Simulation summary

[r2SCAN + spin-orbit coupling] intermetallic FeCo2 (P-3m1, No. 164): orbital moments (spins along c, Fe) = 0.054 μB, orbital moments (spins along a, Fe) = 0.053 μB
[HSE] CdSn0.35Si0.65As2 (I-42d), random alloy: calculated band gap with spin-orbit coupling = 0.94 eV
[r²SCAN] intermetallic Mg2RuIrSn4 (Amm2, No. 38), 193Ir Mössbauer spectrum: quadrupole splitting (Ir) = -1.26 mm/s, field gradient Vzz (Ir) = -8.15 ×10²¹ V/m², field gradient's asymmetry (Ir) = 0.19
[r²SCAN] intermetallic Ni2Pd3Au (P4/mmm, No. 123): quadrupole coupling size (Au) = 34.4 MHz, highest NQR line (Au) = 17.2 MHz
[r2SCAN + spin-orbit coupling] intermetallic LiNiPt2 (Cmmm, No. 65): orbital moments (spins along c, Ni) = 0.011 μB, orbital moments (spins along a, Ni) = 0.030 μB
[r²SCAN] Rb6OsF12 (rubidium osmium fluoride) (R-3, No. 148): quadrupole coupling size (Os) = 30.5 MHz, highest NQR line (Os) = 15.3 MHz
[r2SCAN+rVV10] non-crystalline Ge0.08Te0.27Se0.65: formation energy = 0.021 eV/atom
[r²SCAN] KHgPd2F8 (potassium mercury palladium fluoride) (P-1, No. 2): quadrupole coupling size (Hg) = 162 MHz, highest NQR line (Hg) = 85.5 MHz
[r2SCAN+rVV10 with HSE06 band edges] TiSe2–ML BiOBr interface (remark: this method failed a lab check: a barrier's change between two contacts, against spectra): electron barrier = 0.446 eV
[r²SCAN] RbLi4Ag3F12 (rubidium lithium silver fluoride) (Im-3, No. 204): spin wave stiffness = 13 meV Å², exchange stiffness = 0.04 pJ/m
[r2SCAN with HSE06 band edges] Ag2Ta4O11 (silver tantalum oxide) (R-3c, No. 167), native silver interstitial: transition level below conduction band (+1/-1) = 0.31 eV
[r2SCAN + spin-orbit coupling] intermetallic MnGa5 (I4/mcm, No. 140): orbital moments (spins along c, Mn) = 0.015 μB, orbital moments (spins along a, Mn) = 0.016 μB
[r2SCAN + spin-orbit coupling] CaZrFe4Si4 (calcium zirconium iron silicide) (P4/mmm, No. 123): orbital moments (spins along c, Zr) = 0.008 μB, orbital moments (spins along c, Fe) = 0.064 μB, orbital moments (spins along a, Zr) = 0.011 μB, orbital moments (spins along a, Fe) = 0.059 μB
[HSE06 + spin-orbit coupling] Ge4SiS6 (Cc, No. 9): undoped Seebeck coefficient (900 K) = -475 μV/K
[r²SCAN] intermetallic Ta3PdAu (I4mm, No. 107): quadrupole coupling size (Au) = 161 MHz, highest NQR line (Au) = 80.6 MHz
[r2SCAN with HSE06 band edges] ZnInGaO4 (Cmcm), Mn on Zn's site, in the growth that favours it most: formation energy with Fermi level at valence band top (charge +1) = -1.38 eV, formation energy with Fermi level at valence band top (charge 0) = 0.13 eV
[r2SCAN with HSE06 band edges] Mg2Mo3O8 (magnesium molybdenum oxide) (P63mc, No. 186), molybdenum-on-magnesium antisite, site 2b at 1/3 2/3 0.44, in the growth that favours it most (remark: further charges may be stable): formation energy with Fermi level in mid gap = -0.12 eV
[r2SCAN + spin-orbit coupling] MnAl2WO8 (manganese aluminum tungsten oxide) (Cmmm, No. 65): orbital moments (spins along [340], Mn) = -0.016 μB, orbital moments (spins along [1 −0.69 0], Mn) = -0.020 μB
[r2SCAN with HSE06 band edges] monoclinic ZrO2 (P21/c, No. 14), tungsten in an interstitial position, in the growth that favours it most (remark: further charges may be stable): formation energy with Fermi level in mid gap = 3.63 eV
[r²SCAN] intermetallic La4IrPt (C2/m, No. 12), 193Ir Mössbauer spectrum: quadrupole splitting (Ir) = -6.35 mm/s, field gradient Vzz (Ir) = -37.7 ×10²¹ V/m², field gradient's asymmetry (Ir) = 0.75
[HSE06 + spin-orbit coupling] NaBa4Bi3O12 (sodium barium bismuth oxide) (Im-3m, No. 229), mobile holes (h⁺): Seebeck coefficient at 300 K (doping 1e+18 per cm³) = 797 μV/K, Seebeck coefficient at 300 K (doping 1e+19 per cm³) = 599 μV/K, Seebeck coefficient at 300 K (doping 1e+20 per cm³) = 400 μV/K, Seebeck coefficient at 300 K (doping 1e+21 per cm³) = 201 μV/K
[r2SCAN with HSE06 band edges] Ba4Sn3O10 (I4/mmm), Al on Sn's site, site 2a at 0 0 0, in the growth that favours it most: formation energy with Fermi level at valence band top (charge 0) = 1.95 eV
[r2SCAN with HSE06 band edges] Mg3V2O8 (magnesium vanadium oxide) (R-3m, No. 166), oxygen vacancy, site 18h at 0.15 0.85 0.58, in the growth that favours it most (remark: further charges may be stable): formation energy with Fermi level in mid gap = 1.45 eV
[r²SCAN] KHg2RhF8 (potassium mercury rhodium fluoride) (P2/m, No. 10): field gradient Vzz (Hg) = -14.6 ×10²¹ V/m², field gradient's asymmetry (Hg) = 0.99
[r2SCAN with HSE06 band edges] Ruddlesden-Popper Al2La2SrO7 (I4/mmm, No. 139), nitrogen incorporated on the oxygen sublattice, site 4e at 0 0 0.3, in the growth that favours it most: formation energy with Fermi level at valence band top (charge +2) = -0.02 eV
[r²SCAN] intermetallic SrCa2Al2 (C2/m, No. 12): formation energy = -0.16 eV per atom
[r2SCAN + spin-orbit coupling] LaNi4Cu (Cmmm): magnetic anisotropy constant = 0.087 MJ/m³, magnetic anisotropy energy = 0.012 meV per magnetic atom
[r2SCAN+U shifted to the HSE06 gap] AuV2O6 (gold vanadium oxide) (C2/c, No. 15): refractive index at 589 nm = 1.61
[r²SCAN] Pd6Pt2Sb (palladium platinum antimonide) (Immm, No. 71): field gradient Vzz (Pt) = 3.65 ×10²¹ V/m², field gradient's asymmetry (Pt) = 0.82
[r²SCAN] intermetallic Ba5Au2Zn (I4/mcm, No. 140): quadrupole coupling size (Zn) = 5.22 MHz, highest NQR line (Zn) = 1.56 MHz
[r²SCAN] intermetallic Ca4PtAu (P4/mmm, No. 123): field gradient Vzz (Pt) = 1.02 ×10²¹ V/m², field gradient's asymmetry (Pt) = 0.00
[r²SCAN] intermetallic NiPd7 (Fm-3m, No. 225): mean Bader charge (Ni) = 0.46 e, mean Bader charge (Pd) = -0.07 e